- Pd6CuSn2 (space group P4_2/mnm, tetragonal): r2SCAN nearest-neighbour Pd–Cu distance 2.59 angstrom, nearest-neighbour Pd–Sn distance 2.69 angstrom
- C16H4N4Cl4 (space group P-1, triclinic): r²SCAN+rVV10 nearest-neighbour C–H distance 1.08 angstrom, nearest-neighbour C–N distance 1.29 angstrom, dNN(C–C) 1.38 angstrom, nearest-neighbour C–Cl distance 1.72 angstrom
- C7H5Cl3O (space group P2_1/c, monoclinic): r²SCAN+rVV10 nearest-neighbour C–H distance 1.08 angstrom, nearest-neighbour C–O distance 1.35 angstrom, dNN(C–C) 1.39 angstrom, nearest-neighbour C–Cl distance 1.72 angstrom
- TaO2F (space group Cc, monoclinic): r2SCAN nearest-neighbour Ta–O distance 1.87 angstrom, nearest-neighbour Ta–F distance 2.09 angstrom
- Cs2Co2PaO6 (space group P2_1/m, monoclinic): r²SCAN+U nearest-neighbour Co–O distance 1.77 angstrom, nearest-neighbour Pa–O distance 2.11 angstrom, nearest-neighbour Cs–O distance 3.17 angstrom
- Sr2CuO2F (space group R-3m, rhombohedral): r2SCAN nearest-neighbour Cu–O distance 1.80 angstrom, nearest-neighbour Sr–O distance 2.38 angstrom, nearest-neighbour Sr–F distance 2.78 angstrom
- AgClF (space group C2/c, monoclinic): r2SCAN nearest-neighbour Ag–F distance 2.06 angstrom, nearest-neighbour Ag–Cl distance 2.44 angstrom
- Y3NiIn2Ga3 (space group P-62m, hexagonal): r2SCAN nearest-neighbour Ni–Ga distance 2.68 angstrom, nearest-neighbour Y–Ni distance 2.74 angstrom, nearest-neighbour In–Ga distance 2.85 angstrom
- LaZr2Rh2 (space group I4/mmm, tetragonal): r2SCAN dNN(Rh–Rh) 2.66 angstrom, nearest-neighbour Zr–Rh distance 2.67 angstrom, nearest-neighbour La–Rh distance 3.49 angstrom
- Mn2IrTe6 (space group P-31m, trigonal): r²SCAN+rVV10 nearest-neighbour Ir–Te distance 2.67 angstrom, nearest-neighbour Mn–Te distance 2.71 angstrom
- Y2In5Ge (space group Pmmm, orthorhombic): r2SCAN nearest-neighbour Y–Ge distance 3.07 angstrom, dNN(In–In) 3.13 angstrom, nearest-neighbour Y–In distance 3.18 angstrom
- Ba2Mn2AlF11 (space group P3_2, trigonal): r²SCAN+U nearest-neighbour Al–F distance 1.75 angstrom, nearest-neighbour Mn–F distance 2.02 angstrom, nearest-neighbour Ba–F distance 2.62 angstrom
- Ca2NiRh3Sn4 (space group P-4m2, tetragonal): r2SCAN nearest-neighbour Ni–Sn distance 2.58 angstrom, nearest-neighbour Rh–Sn distance 2.58 angstrom, nearest-neighbour Ca–Ni distance 3.38 angstrom
- IrSnBi (space group F-43m): r2SCAN nearest-neighbour Ir–Bi distance 2.83 angstrom, nearest-neighbour Ir–Sn distance 2.83 angstrom
- La3MgCo8 (space group R3m, rhombohedral): r2SCAN dNN(Co–Co) 2.35 angstrom, nearest-neighbour Mg–Co distance 2.92 angstrom, nearest-neighbour La–Co distance 2.97 angstrom
- CdMnAl4Se8 (space group P-4, tetragonal): r²SCAN+rVV10 nearest-neighbour Al–Se distance 2.40 angstrom, nearest-neighbour Mn–Se distance 2.55 angstrom, nearest-neighbour Cd–Se distance 2.63 angstrom
- Cs2NaC6N9 (space group P6_3/m, hexagonal): r2SCAN nearest-neighbour C–N distance 1.17 angstrom, nearest-neighbour Na–N distance 2.47 angstrom, nearest-neighbour Cs–N distance 3.25 angstrom
- Am4Zr3O12 (space group P-1): r2SCAN nearest-neighbour Zr–O distance 2.07 angstrom, nearest-neighbour Am–O distance 2.28 angstrom
- PbCrSeO6 (space group C2): r2SCAN nearest-neighbour Se–O distance 1.79 angstrom, nearest-neighbour Cr–O distance 1.83 angstrom, nearest-neighbour Pb–O distance 2.50 angstrom
- FrCl4 (space group P1, triclinic): r²SCAN+rVV10 dNN(Cl–Cl) 2.07 angstrom, nearest-neighbour Fr–Cl distance 3.47 angstrom
- NaLiMgSn (space group F-43m, cubic): r2SCAN nearest-neighbour Li–Sn distance 3.03 angstrom, nearest-neighbour Na–Li distance 3.03 angstrom, nearest-neighbour Na–Mg distance 3.03 angstrom
- ZrAu4Al2 (space group Pnma, orthorhombic): r2SCAN nearest-neighbour Au–Al distance 2.55 angstrom, nearest-neighbour Zr–Au distance 2.99 angstrom
- AmOF (space group R-3m, rhombohedral): r2SCAN nearest-neighbour Am–O distance 2.32 angstrom, nearest-neighbour Am–F distance 2.52 angstrom
- C9H19O4PSi (space group P2_1, monoclinic): r²SCAN+rVV10 nearest-neighbour H–O distance 0.99 angstrom, nearest-neighbour H–C distance 1.09 angstrom, dNN(C–C) 1.22 angstrom, nearest-neighbour C–O distance 1.42 angstrom, nearest-neighbour P–O distance 1.48 angstrom, nearest-neighbour Si–C distance 1.84 angstrom
- LaCuInGa2 (space group Imm2, orthorhombic): r2SCAN nearest-neighbour Cu–Ga distance 2.38 angstrom, nearest-neighbour Cu–In distance 2.57 angstrom, nearest-neighbour La–Ga distance 3.22 angstrom
- Na2MnZr2Se6 (space group C2/m, monoclinic): r²SCAN+rVV10 nearest-neighbour Zr–Se distance 2.69 angstrom, nearest-neighbour Mn–Se distance 2.72 angstrom, nearest-neighbour Na–Se distance 2.94 angstrom
- CsRb3Cl4 (space group Cmmm, orthorhombic): r²SCAN+rVV10 nearest-neighbour Rb–Cl distance 3.25 angstrom, nearest-neighbour Cs–Cl distance 3.40 angstrom
- Sn5PSe4 (space group I4/mmm, tetragonal): r²SCAN+rVV10 nearest-neighbour Sn–P distance 2.75 angstrom, nearest-neighbour Sn–Se distance 2.92 angstrom
- CuZn2WO6 (space group P1, triclinic): r2SCAN nearest-neighbour W–O distance 1.84 angstrom, nearest-neighbour Cu–O distance 1.91 angstrom, nearest-neighbour Zn–O distance 1.91 angstrom
- TlAgTe2 (space group P4/nmm, tetragonal): r²SCAN+rVV10 nearest-neighbour Ag–Te distance 2.87 angstrom, dNN(Te–Te) 3.09 angstrom, nearest-neighbour Tl–Te distance 3.38 angstrom
- Ca2CuSi (space group Amm2, orthorhombic): r2SCAN nearest-neighbour Cu–Si distance 2.32 angstrom, nearest-neighbour Ca–Cu distance 2.95 angstrom, nearest-neighbour Ca–Si distance 2.97 angstrom
- Y3AsTe2 (space group C2/m, monoclinic): r²SCAN+rVV10 nearest-neighbour Y–As distance 2.85 angstrom, nearest-neighbour Y–Te distance 3.03 angstrom